formula & case & theory & remark & thermodynamic threshold (T = 0 K) [eV] \\
\hline
gas-phase dissociative electron capture by [SnF$_{4}$(py)] producing F⁻ and neutral [SnF$_{3}$(py)] & py: pyridine & r2SCAN-D4//ωB97X-D3(BJ) & not checked against measurements & 1.49 \\
gas-phase dissociative electron attachment e⁻ + B(CH2Ph)Cl2 → B(CH2Ph)Cl + Cl⁻ & - & ωB97M-V//ωB97X-D3(BJ) & not checked against measurements & 1.71 \\
reaction TaFCl$_{3}$(g) + e⁻ → TaFCl$_{2}$(g) + Cl⁻(g) & - & r2SCAN-D4//ωB97X-D3(BJ) & not checked against measurements; a ground state's spin is unsure & 0.82 \\
gas-phase electron–RuO$_{3}$F collision process yielding the RuO$_{3}$⁺ fragment ion, a neutral F atom and 2 free electrons & - & B2GP-PLYP-D3(BJ)//ωB97X-D3(BJ) & not checked against measurements; the double hybrid and the other functionals disagree; spin-contaminated & 15.32 \\
gas-phase dissociative electron attachment e⁻ + AlMe(Me-amd) → Al(Me-amd)⁻ + CH3 & Me-amd: N,N'-dimethylacetamidinato & B2GP-PLYP-D3(BJ)//ωB97X-D3(BJ) & not checked against measurements & 2.41 \\
the gas-phase dissociative ionization e⁻ + MoO2Cl2(py) → MoO2Cl(py) + Cl⁺ + 2 e⁻ & py: pyridine & ωB97M-V//ωB97X-D3(BJ) & not checked against measurements & 16.15 \\
the gas-phase dissociative electron attachment e⁻ + i-C3F7I → CF3CFICF2⁻ (as loosely held pieces) + F & parent molecule: heptafluoro-2-iodopropane & PBE0-D3(BJ)//ωB97X-D3(BJ) & not checked against measurements & 1.56 \\
the gas-phase ion-pair formation e⁻ + SiHCl2Br → SiCl2Br⁺ + H⁻ + e⁻ & - & B2GP-PLYP-D3(BJ)//ωB97X-D3(BJ) & not checked against measurements & 10.97 \\
ionizing collision of an electron with a free LuOCl molecule producing LuO + Cl⁺ + 2e & - & r2SCAN-D4//ωB97X-D3(BJ) & not checked against measurements & 17.53 \\
the gas-phase dissociative electron attachment e⁻ + AlMe2(SH) → AlMe2 + SH⁻ & - & B2GP-PLYP-D3(BJ)//ωB97X-D3(BJ) & not checked against measurements & 1.98 \\
gas-phase dissociative ionization e⁻ + Si(NMe2)2(OH) → Si(NMe2)2⁺ + OH + 2 e⁻ & - & B2GP-PLYP-D3(BJ)//ωB97X-D3(BJ) & not checked against measurements & 10.83 \\
the gas-phase dissociative electron attachment e⁻ + Si2Cl6 → Si(SiCl3)Cl2⁻ + Cl & - & B2GP-PLYP-D3(BJ)//ωB97X-D3(BJ) & not checked against measurements & 1.48 \\
gas-phase ion-pair formation e⁻ + BCl(OiPr) → B(OiPr)⁺ + Cl⁻ + e⁻ & - & PBE0-D3(BJ)//ωB97X-D3(BJ) & not checked against measurements & 8.30 \\
gas-phase dissociative ionization e⁻ + Zn(OH)(acac) → Zn(OH) + acac⁺ (rearranged) + 2 e⁻ & acac: acetylacetonato & r2SCAN-D4//ωB97X-D3(BJ) & not checked against measurements & 12.43 \\
gas-phase dissociative electron attachment e⁻ + SnH2(PMe3) → SnH(PMe3) + H⁻ & - & B2GP-PLYP-D3(BJ)//ωB97X-D3(BJ) & not checked against measurements & 2.09 \\
ionizing collision of an electron with a free MoOCl$_{3}$ molecule producing MoCl$_{3}$ + O⁺ + 2e & - & ωB97M-V//ωB97X-D3(BJ) & not checked against measurements & 19.59 \\
gas-phase dissociative electron attachment e⁻ + HfH(vinyl)3 → HfH(vinyl)2⁻ (rearranged) + C2H3 & - & ωB97M-V//ωB97X-D3(BJ) & not checked against measurements & 3.17 \\
the gas-phase dissociative electron attachment e⁻ + TiF2(OH) → TiF(OH)⁻ + F & - & r2SCAN-D4//ωB97X-D3(BJ) & not checked against measurements & 5.94 \\
gas-phase dissociative electron attachment e⁻ + ZnMe(SMe) → ZnMe + SMe⁻ & - & PBE0-D3(BJ)//ωB97X-D3(BJ) & not checked against measurements & 1.61 \\
ionizing collision of an electron with a free SnHF molecule producing SnF + H⁺ + 2e & - & ωB97M-V//ωB97X-D3(BJ) & not checked against measurements & 16.00 \\
dissociative attachment process e + SiCl$_{3}$I → I + SiCl$_{3}$⁻ in the gas phase & - & ωB97M-V//ωB97X-D3(BJ) & not checked against measurements & 0.05 \\
the gas-phase dissociative ionization e⁻ + SeH(SiMe3) → Se(SiMe3) + H⁺ + 2 e⁻ & - & r2SCAN-D4//ωB97X-D3(BJ) & not checked against measurements & 16.84 \\
the gas-phase dissociative electron attachment e⁻ + OsO2Cl2 → OsOCl2⁻ + O & - & PBE0-D3(BJ)//ωB97X-D3(BJ) & not checked against measurements & 2.30 \\
ionizing collision of an electron with a free BH(NH$_{3}$) molecule producing B(NH$_{3}$) + H⁺ + 2e & - & r2SCAN-D4//ωB97X-D3(BJ) & not checked against measurements; a ground state's spin is unsure & 17.30 \\
the gas-phase ion-pair formation e⁻ + YCl2(NEtMe) → YCl2⁻ + NEtMe⁺ (rearranged) + e⁻ & - & PBE0-D3(BJ)//ωB97X-D3(BJ) & not checked against measurements & 7.58 \\
formation of the CO⁺/MoCl$_{2}$(CO)⁻ ion pair in electron collisions with free MoCl$_{2}$(CO)$_{2}$ molecules & - & PBE0-D3(BJ)//ωB97X-D3(BJ) & not checked against measurements & 13.44 \\
dissociative attachment process e + SiH$_{3}$I → H + SiH$_{2}$I⁻ in the gas phase & - & CCSD(T)//ωB97X-D3(BJ) & not checked against measurements & 1.63 \\
the gas-phase dissociative ionization e⁻ + Mo(NtBu)2(NMe2) → Mo(NtBu)(NMe2) + NtBu⁺ (rearranged) + 2 e⁻ & - & B2GP-PLYP-D3(BJ)//ωB97X-D3(BJ) & not checked against measurements & 11.29 \\
gas-phase dissociative ionization e⁻ + nBuOH → nBu + OH⁺ + 2 e⁻ & parent molecule: 1-butanol & PBE0-D3(BJ)//ωB97X-D3(BJ) & - & 16.80 \\
the gas-phase dissociative ionization e⁻ + YO → Y + O⁺ + 2 e⁻ & - & PBE0-D3(BJ)//ωB97X-D3(BJ) & not checked against measurements; an atom's spin-orbit lowering may be too small & 20.96 \\
gas-phase dissociative ionization e⁻ + Ga(iPr)2 → Ga(iPr)⁺ + iPr + 2 e⁻ & - & ωB97M-V//ωB97X-D3(BJ) & not checked against measurements & 8.07 \\
gas-phase dissociative ionization e⁻ + PMe2 → PMe⁺ + CH3 + 2 e⁻ & - & B2GP-PLYP-D3(BJ)//ωB97X-D3(BJ) & not checked against measurements & 11.63 \\